First-principles data

- hexagonal YScZn₂Sn₂ (P6₃/mmc, No. 194): r2SCAN field gradient Vzz (Y) 0.56 ×10²¹ V/m², field gradient's asymmetry (Y) 0.00, field gradient Vzz (Sc) -0.38 ×10²¹ V/m², field gradient's asymmetry (Sc) 0.00, quadrupole coupling size (Sc) 2.04 MHz, highest NQR line (Sc) 0.438 MHz
- C7H7BO3 (C2/c): r2SCAN+rVV10 nearest neighbours (H–O) 0.98 Å, nearest neighbours (C–H) 1.08 Å, nearest neighbours (C–O) 1.23 Å, nearest neighbours (B–O) 1.36 Å, nearest neighbours (C–C) 1.38 Å
- orthorhombic Ti₆NbSb (Amm2, No. 38): r2SCAN net moment 0.00 μB/atom
- hexagonal YMoGe₃ (P6₃/mmc, No. 194): r2SCAN bulk modulus 123 GPa
- orthorhombic FeRhIrPt (Pmmm, No. 47): r2SCAN resistivity times mean free path along worst axis 10.7 ×10⁻¹⁶ Ω m²
- cubic SrNi₃Rh₄O₁₂ (Im3̄, No. 204): r2SCAN+U volume 10.4 Å³/atom
- Rb3NaIr2O8 (C2/m): r2SCAN distance to the next valence band of its spin 0.03 eV
- MnFe2Rh3 (P4/mmm): r2SCAN unscreened plasma energy of free electrons 4.76 eV, least unscreened plasma energy over polarisations 4.55 eV, sunlight absorbed by an opaque piece 42 %, daylight through a 10 nm film 13 %, width of hyperbolic range 0.00 eV, mean interband ε2 from 800 to 2500 nm 20
- BaPtBiAs (Cmcm): r2SCAN+rVV10 electrons per atom (filled shells, Bi 6p) 3.5, band centre from the Fermi level (filled shells, Bi 6p) -3.46 eV, electrons per atom (filled shells, As 4s) 1.8, band centre from the Fermi level (filled shells, As 4s) -10.81 eV, electrons per atom (filled shells, As 4p) 3.9, band centre from the Fermi level (filled shells, As 4p) -2.95 eV
- rhombohedral Ca₂Ir₃Si (R3̄m, No. 166): r2SCAN states at Fermi level with spin-orbit coupling 0.80 per eV per atom, cohesive energy with spin-orbit coupling 5.34 eV/atom
- rhombohedral cadmium bromide (R3̄m, No. 166): r2SCAN+rVV10 gap slope with pressure 3.6 meV/GPa, calculated gap slope with log volume -0.07 eV, calculated least direct gap slope with log volume -0.07 eV, hydrostatic bulk modulus 19.3 GPa
- tetragonal Zn₂GaAl (P4/mmm, No. 123): r2SCAN calculated band gap 0.00 eV
- monoclinic CsFePaN₃ (P2₁/m, No. 11): r2SCAN volume 20.5 Å³/atom
- monoclinic MgAg₆In₅ (C2/m, No. 12): r2SCAN interband ε2 (3 eV) 6.1, interband ε2 (5 eV) 2.7
- tetragonal Hf₂V₂Ru (I4/mmm, No. 139): r2SCAN states at the Fermi level 0.55 per eV per atom
- CaHg2CdF8 (I-4m2): r2SCAN electron mass (in the ab plane) 0.46 m_e, electron mass (along c) 0.47 m_e